DFT results

[r2SCAN] orthorhombic intermetallic YPd (space group Cmcm, orthorhombic): ΔEf = -0.95 eV per atom; vs lab value: YPd (phase not stated): formation enthalpy = -190 kJ/mol (298 K, high temperature calorimetry)
[vdW-DF3-opt2] hexagonal zirconium gallium silicide Zr6GaSi (space group P-6m2, hexagonal) (remark: doubtful: it includes the strain energy of another functional's geometry): ΔEf = -0.36 eV per atom
[HSE06] CsMoSO6 (space group P312) (remark: doubtful: it includes the strain energy of another functional's geometry): ΔEf = -1.47 eV per atom
[LDA] orthorhombic scandium copper oxide Sc3CuO (space group Cmcm, orthorhombic) (remark: doubtful: it includes the strain energy of another functional's geometry): ΔEf = -1.52 eV per atom
[PBEsol] orthorhombic zirconium cobalt palladium germanide Zr2CoPd3Ge3 (space group Amm2, orthorhombic): ΔEf = -0.66 eV per atom
[r2SCAN] monoclinic Al3Ga2BAs6 (space group Cm, monoclinic): ΔEf = -0.38 eV per atom
[RPA@r²SCAN] Pd2S (space group P63/mmc): ΔEf = -0.17 eV per atom
[PBEsol] rhombohedral magnesium lithium germanide Mg4Li3Ge (space group R-3m, rhombohedral): ΔEf = -0.12 eV per atom